Simulation summary

compound, system, functional, remark, "energy of molecular adsorption, with negative values meaning bound [eV]"
TiN(111) with θ(O) = 1 at the next N sites and θ(H) = 1/3 on top of the O, "tricarbonyl(trimethylenemethane)ruthenium adsorbed on a full inhibitor layer of 3-hexyne (bound by hexyne + H* → C6H11*; 3.1 per nm²), less one molecule per cell,, 1.62 nm² cell", rev-vdW-DF2//r2SCAN+rVV10, not checked against measurements, -0.40
clean (111) surface of copper, "HfCl4 adsorbed on a full inhibitor layer of FC6H4NH2 (bound by FC6H4NH2 → C6H5NF* + ½ H2; 5.4 per nm²), less one molecule per cell,, 1.48 nm² cell", rev-vdW-DF2//r2SCAN+rVV10, not checked against measurements, -0.35